ScNi2Au (P4/mmm, no. 123), neutral Sc antisite on the Au site, 32-atom cell, chemical potentials of the pure elements
functional: r2SCAN
formation energy E_f: 1.11 eV

RhPtNiAl3 (P4mm, no. 99), neutral N interstitial defect, 24-atom cell, chemical potentials of the pure elements
functional: HSE06
remark: doubtful: it includes the strain energy of another functional's geometry
formation energy E_f: 1.20 eV

CrPd2O6, neutral Cr-on-Pd antisite in a sheet, 27-atom cell, from the pure elements
functional: PBEsol
formation energy E_f: -3.92 eV

Ca5Si2Bi (Fmmm, no. 69), neutral Ca vacancy defect (9-fold site), 32-atom cell, chemical potentials of the pure elements
functional: HSE06
remark: doubtful: it includes the strain energy of another functional's geometry
formation energy E_f: 1.63 eV

ScIr6Si4 (P-6m2, no. 187), neutral Ir vacancy defect (11-fold site), 33-atom cell, chemical potentials of the pure elements
functional: PBEsol
formation energy E_f: 1.78 eV

TiTa3Mn8 (P3m1, no. 156), neutral Mn vacancy defect (site 4 of 4), 36-atom cell, chemical potentials of the pure elements
functional: PBEsol
formation energy E_f: 2.57 eV

Sc3Rh2PdGa3 (P31m, no. 157), neutral Sc antisite on the Ga site, 27-atom cell, chemical potentials of the pure elements
functional: optB88-vdW
remark: doubtful: it includes the strain energy of another functional's geometry
formation energy E_f: 0.34 eV

CaMgSc4O8 (R3m, no. 160), neutral O vacancy defect (next to 4 Sc), 28-atom cell, chemical potentials of the pure elements
functional: MACE-MPA-0 (machine-learned potential)
formation energy E_f: 7.16 eV